Computed values

[r²SCAN] LaAu2Al2 in P4/nmm: colour parameter L* = 77, a* value = -3, b* = 0.00, C* value in CIELAB color space = 3
[r²SCAN] BaAgAu4Sn2 in R-3m: colour parameter L* = 83, a* value = 2, b* = 5, C* value in CIELAB color space = 5
[r2SCAN+rVV10] La3P2S in P-3m1, trigonal: colour parameter L* = 60, a* value = -4, b* = 0.00, C* value in CIELAB color space = 4
[r²SCAN] SrCoN in P4_2/mmc, tetragonal: colour parameter L* = 72, a* value = -5, b* = 4, C* value in CIELAB color space = 6
[r²SCAN] CaCu2Zn10 in Fmmm, orthorhombic: colour parameter L* = 87, a* value = 1, b* = 2, C* value in CIELAB color space = 2
[r²SCAN] YCu4In8 in I4/mmm, tetragonal: colour parameter L* = 90, a* value = 0.00, b* = 0.00, C* value in CIELAB color space = 1
[r²SCAN] Pt2ZnAl in P4/mmm, tetragonal: colour parameter L* = 75, a* value = 8, b* = 7, C* value in CIELAB color space = 10
[r²SCAN] Mg2In3Ga2 in P-1, triclinic: colour parameter L* = 91, a* value = 0.00, b* = -1, C* value in CIELAB color space = 1
[r²SCAN] Y3IrAu2Zn3 in P-62m, hexagonal: colour parameter L* = 78, a* value = 3, b* = 4, C* value in CIELAB color space = 5
[r²SCAN] Ba2In17 in R-3m, rhombohedral: colour parameter L* = 92, a* value = 0.00, b* = -1, C* value in CIELAB color space = 1
[r²SCAN] BaYSn2 in P4/mmm, tetragonal: colour parameter L* = 73, a* value = 3, b* = -4, C* value in CIELAB color space = 5
[r²SCAN] Pd3PtAg3 in R-3, rhombohedral: colour parameter L* = 82, a* value = 0.00, b* = 4, C* value in CIELAB color space = 4
[r²SCAN] PaSiB in P-6m2, hexagonal: colour parameter L* = 74, a* value = 1, b* = 0.00, C* value in CIELAB color space = 1
[r²SCAN] VMo6 in R-3m, rhombohedral: colour parameter L* = 81, a* value = 0.00, b* = 1, C* value in CIELAB color space = 1
[r²SCAN] La4Co3Ga16 in P4/mmm, tetragonal: colour parameter L* = 82, a* value = 2, b* = -1, C* value in CIELAB color space = 2
[r²SCAN] CaAuSi2 in P2_1/m, monoclinic: colour parameter L* = 76, a* value = 0.00, b* = -1, C* value in CIELAB color space = 1
[r²SCAN] Ca2Ag5 in Ibam: colour parameter L* = 90, a* value = -1, b* = 9, C* value in CIELAB color space = 9
[r²SCAN] CaPd4ZnGa2 in R-3m, rhombohedral: colour parameter L* = 81, a* value = 1, b* = 14, C* value in CIELAB color space = 14
[r²SCAN] ZrPtSi2 in Cmcm: colour parameter L* = 79, a* value = 3, b* = 5, C* value in CIELAB color space = 5
[r²SCAN] CaPt2Si in P6222: colour parameter L* = 71, a* value = 1, b* = -5, C* value in CIELAB color space = 5
[r²SCAN] YRu3Si7 in R-3c: colour parameter L* = 72, a* value = -1, b* = -2, C* value in CIELAB color space = 3
[r²SCAN] SrAu2SnGe in P4/nmm, tetragonal: colour parameter L* = 73, a* value = 0.00, b* = -3, C* value in CIELAB color space = 3
[r²SCAN] Sr2MgAg6 in P-3m1: colour parameter L* = 91, a* value = -1, b* = 4, C* value in CIELAB color space = 4
[r²SCAN] Na4PdPtH4 in P4/mmm, tetragonal: colour parameter L* = 73, a* value = 0.00, b* = 6, C* value in CIELAB color space = 6